We ran rev-vdW-DF2 on the (010) surface of RhPtGe2 (Pmn21) (11.1 Å film) (remark: doubtful: it includes the strain energy of another functional's geometry) and found that its surface energy per unit area is 2.07 J/m².
When a neutral Li interstitial in As2SSe2 (P-1) (50-atom cell) is calculated with HSE06+D3(BJ), the computed largest eigenvalue gap in the neighborhood of the Fermi level is 0.844 eV and the computed E$_{LUMO}$ − E$_{HOMO}$ is 0.000 eV. As measured, undoped As2SSe2 (amorphous) has an optical gap of 1.62 eV (298 K, photon energy where absorption coefficient is about 8 cm-1, optical transmission).
When a neutral Ga vacancy (VGa) in UPdGa (P31m, No. 157) (27-atom cell) is calculated with PBEsol, the average displacement of first-nearest-neighbor atoms away from the defect site is -0.032 Å and the maximum host-atom displacement Δr$_{max}$ is 0.140 Å.
We ran r2SCAN on an Ag atom occupying a Cu lattice site (AgCu) in CuAl$_{7}$ (Fm$\bar{3}$m, No. 225) (12.5% Ag) and found that its cell parameter a is 7.894 Å, its mean distance between the dopant and its 12 nearest neighbours is 2.845 Å and its atomic volume change ΔΩ/Ω$_{0}$ is 0.651 %.
We ran r2SCAN on a neutral Cu vacancy (VCu) (site 1 of 4) in Cu$_{9}$ZnGa$_{2}$ (P4/mmm, No. 123) (48-atom cell) and found that its average displacement of first-nearest-neighbor atoms away from the defect site is -0.024 Å and its maximum host-atom displacement Δr$_{max}$ is 0.072 Å.
We ran LMBJ on a neutral Ga-on-Ag antisite defect (GaAg) in AgZn$_{2}$GaO$_{4}$ (I$\bar{4}$2m, No. 121) (32-atom cell) and found that its computed largest eigenvalue gap in the neighborhood of the Fermi level is 0.880 eV and its computed E$_{LUMO}$ − E$_{HOMO}$ is 0.000 eV.
We ran HSE06 on the (001) surface of orthorhombic CaPbO$_{3}$ (5.7 Å film) and found that its E$_{vac}$ − E$_{CBM}$ is 3.90 eV.
When the (100) surface of SmRu2Si2 (I4/mmm) (4.2 Å film) is calculated with PBEsol+SOC, the electronic density of states near the Fermi level (within about 0.2 eV) is 2.332 states/eV per atom, the largest local magnetic moment (spin contribution) is 5.386 μB and the maximum on-site orbital magnetic moment (absolute value) is 1.893 μB.
When the (101) surface of ordered CoIn$_{0.2}$Al$_{0.8}$ (P4/mmm, No. 123) (11.1 Å film) is calculated with optPBE-vdW, the work function Φ is 4.16 eV.
We ran optB86b-vdW on a neutral Ta vacancy (Vac$_{\mathrm{Ta}}$) (next to 1 Au, 3 Ta and 12 V) in Ta$_{3}$V$_{8}$Au (P3m1, No. 156) (36-atom cell, from the pure elements) (remark: doubtful: it includes the strain energy of another functional's geometry) and found that its E$_{f}$ is 5.05 eV.
We ran r2SCAN on Co$_{2}$AgCu (I4/mmm, No. 139) and found that its mean atomic volume is 12.8 A^3/atom.
We ran HISS on the (010) surface of ScAgF$_{4}$ (P2$_{1}$/c, No. 14) (12.9 Å film) and found that its computed band-gap energy is 5.22 eV.
When PbMn$_{2}$Cl$_{6}$ (P$\bar{3}$1m, No. 162) is calculated with SOGGA, the electron effective mass is 1.37 mₑ.
We ran PBEsol on a neutral Si interstitial in Hf2CoNi2Si4 (P3m1) (36-atom cell, from the pure elements) and found that its E$_{f}$ is -1.11 eV.
When Sr$_{4}$Mg$_{2}$In$_{6}$Al$_{7}$Cd (P$\bar{4}$2m, No. 111) (far pair) is calculated with BLYP, the electronic density of states near the Fermi level (within about 0.4 eV) is 0.296 states/eV per atom.
When a neutral C vacancy (VC) (next to 2 Ta) in Y$_{2}$Ta$_{2}$C$_{3}$ (P$\bar{1}$, No. 2) (35-atom cell) is calculated with r2SCAN, the electronic density of states near the Fermi level (within about 0.4 eV) is 0.460 states/eV per atom.